Computed values

With DFT (r2SCAN), we obtain for As substituting for Si (6-fold site) in TaMoSi [P-62m] (1 in 9) a lattice constant a of 6.921 Å, a lattice constant c of 3.323 Å, a mean distance from the doped site to its 6 nearest neighbours of 2.460 Å and a change in volume per atom of 0.532 %.
With DFT (r2SCAN), we obtain for aluminum incorporated on the zinc sublattice (AlZn) (next to 2 Se and 2 Te) in Zn4SSe2Te [Amm2] (on 1 of 16 sublattice sites) a lattice constant a of 4.072 Å, a lattice constant b of 8.112 Å, a lattice constant c of 11.47 Å, a mean distance from the doped site to its 4 nearest neighbours of 2.489 Å and a change in volume per atom of 1.456 %.